BaSrH3NO6 in P-6 | PW91 | highest zone-center phonon frequency of the computed cell: 3565 cm^-1